- CuGaNiPd (F4̄3m): DFT (r2SCAN) density of states at the Fermi level 0.51 per eV per atom
- FeIrRh₃ (P2₁/m): DFT (r2SCAN) net magnetization 0.00 μB/atom
- C₂Hf₃Rh₂ (I4/mmm): DFT (r2SCAN) modulus of rigidity 119 GPa, Young's modulus of elasticity 303 GPa, Poisson ratio (ν) 0.27, density ρ 12.8 g cm⁻³, bulk modulus −V(∂P/∂V) 220 GPa, universal anisotropy index A^U 0.45
- Cu₄Mg₅ (C2/m): DFT (r2SCAN) hyperbolic spectral bandwidth Δ(ħω) 0.00 eV, absorptive part ε_2 of the interband dielectric function averaged from 800 to 2500 nm 23
- Cs4Th2(P2S6)3 (P-1): r2SCAN+rVV10 shifted to the HSE06 gap absorption threshold for vertical transitions at α = 1 μm⁻¹ 3.64 eV, calculated offset of the absorption onset above the band gap 0.13 eV, absorption threshold for vertical transitions at α = 10 μm⁻¹ 3.90 eV, direct contribution to the absorption coefficient at 589 nm 0.00 per μm, maximum theoretical PV efficiency for a 0.5-micrometer-thick absorber (direct absorption only) 0.8 %
- EuFeTeO6 (P-31c): r2SCAN+U shifted to the HSE06 gap real part of the refractive index at 589 nm with the electric field perpendicular to c 2.37, refractive index at 589 nm for light polarized along c 2.34
- Ca3Ni8Cu (R3m): DFT (r2SCAN) net magnetization 0.21 μB/atom
- Ag₂CaSr₅ (Immm): DFT (r2SCAN) mean atoms-in-molecules (AIM) charge on Sr 1.01 e, mean atoms-in-molecules (AIM) charge on Ca -1.08 e, mean atoms-in-molecules (AIM) charge on Ag -1.99 e
- HfFeCoSi2 (I-4m2): DFT (r2SCAN) product of resistivity and electron mean free path along the least favourable axis 16.5 ×10⁻¹⁶ Ω m²
- AuCTh₃ (Cmcm): DFT (r2SCAN) mean atoms-in-molecules (AIM) charge on Th 1.32 e, mean atoms-in-molecules (AIM) charge on Au -1.86 e, mean atoms-in-molecules (AIM) charge on C -2.11 e
- CFe₂GeSiZr₂ (Cm): DFT (r2SCAN) mean atoms-in-molecules (AIM) charge on Zr 1.66 e, mean atoms-in-molecules (AIM) charge on Fe 0.17 e, mean atoms-in-molecules (AIM) charge on Ge -1.11 e, mean atoms-in-molecules (AIM) charge on Si -0.87 e, mean atoms-in-molecules (AIM) charge on C -1.69 e
- RhRu₂Zr₃ (P4/mmm): DFT (r2SCAN) (remark: metallic, and in good metals electrons carry most of the heat) K/μ 2.75, longitudinal sound velocity v_L 5.49 km s⁻¹, transverse sound velocity 2.72 km s⁻¹, Debye-averaged speed of sound 3.05 km s⁻¹, T_D 350 K, minimum lattice thermal conductivity 0.90 W/mK